Calculated properties

crystal; symmetry; case; functional; remark; E_form [eV]
tetragonal Cu6NbWTe8; P-4m2; neutral tellurium interstitial (Te_i), 32-atom cell, from the pure elements; HSE06; doubtful: it includes the strain energy of another functional's geometry; 2.16
MgLa3In12; P4/mmm; neutral Mg-on-In antisite (site 2 of 5), 32-atom cell, from the pure elements; r²SCAN; -; -0.11
trigonal BaInGe; P3m1; neutral antisite germanium on the indium sublattice (Ge_In), 27-atom cell, from the pure elements; PBEsol; -; 0.03
monoclinic ScIn4AlN6; C2; neutral vacant indium site (Va_In) (site 3 of 4), 36-atom cell, from the pure elements; r²SCAN; -; 5.93
TiSn3S7Se; R3m; neutral S vacancy (site 1 of 3), 24-atom cell, from the pure elements; PET-OMat-S+D3(BJ) (machine-learned potential); -; 1.49
monoclinic TaVMo8Si6; C2; neutral vacant silicon site (Va_Si) (next to 8 Mo and 2 Si), 32-atom cell, from the pure elements; PBEsol; -; 2.54
monoclinic Ti3SiO8; Pm; neutral vacant oxygen site (Va_O) (site 4 of 8), 24-atom cell, from the pure elements; PBEsol; -; 4.85
monoclinic Rb2Ag2ZrSe2Te2; C2; neutral vacant selenium site (Va_Se), 36-atom cell, from the pure elements; r²SCAN; -; 3.47
EuMn2As2; P-3m1; neutral Eu vacancy, 30-atom cell, from the pure elements; PET-OMat-S (machine-learned potential); -; 2.98
hexagonal ScTiSnN; P63mc; neutral vacant titanium site (Va_Ti), 32-atom cell, from the pure elements; OFR2; doubtful: it includes the strain energy of another functional's geometry; 2.34
monoclinic NaY2AgSe4; P2/m; neutral vacant yttrium site (Va_Y) (site 1 of 2), 32-atom cell, from the pure elements; MACE-MPA-0+D3(BJ) (machine-learned potential); -; 6.22
orthorhombic La5Co2Ge; Fmmm; neutral antisite germanium on the cobalt sublattice (Ge_Co), 32-atom cell, from the pure elements; PBEsol; -; -1.68
trigonal BaIrPtO6; P312; neutral vacant oxygen site (Va_O), 27-atom cell, from the pure elements; HSE06; doubtful: it includes the strain energy of another functional's geometry; 2.46
trigonal U2AsN2; P-3m1; neutral vacant nitrogen site (Va_N), 30-atom cell, from the pure elements; PET-OMat-S (machine-learned potential); -; 3.58
tetragonal NbMoCr2N2; P4mm; neutral vacant nitrogen site (Va_N) (next to 1 Cr, 4 Mo and 1 Nb), 24-atom cell, from the pure elements; SevenNet-0 (machine-learned potential); -; 1.12
tetragonal SrMgAl3; I-4m2; neutral vacant magnesium site (Va_Mg), 45-atom cell, from the pure elements; r²SCAN; -; 1.15